Computed values

[GGA-PBEsol] CdSe in Fm-3m, Mg substituting for Cd, 1 in 27: density of states within about 0.4 eV of the Fermi level = 0.278 states/eV per atom